Computed values

Formula & Symmetry & System & Functional & Isotropic part of the surface stress tensor (positive for tension) [N/m] \\
\hline
Ruddlesden-Popper distrontium titanate(001) surface & - & top layer O, then Sr & DFT (r2SCAN) & 1.4 \\
Mg$_{6}$Si$_{2}$N(110) surface & Fm-3m & top layer half a layer of Mg, then Mg$_{2}$Si$_{2}$N & DFT (r2SCAN) & -0.3 \\
yttrium bismuth tungsten oxide (Y$_{2}$BiWO$_{8}$) & Cmmm & (010) face, top layer 2 O, then Y$_{2}$BiWO$_{4}$ & DFT (r2SCAN) & 1.0 \\
Sr$_{2}$P$_{4}$O$_{12}$·6H$_{2}$O(001) surface & P-1 & top layer H, then O, H, H and O & DFT (r2SCAN) & 0.5 \\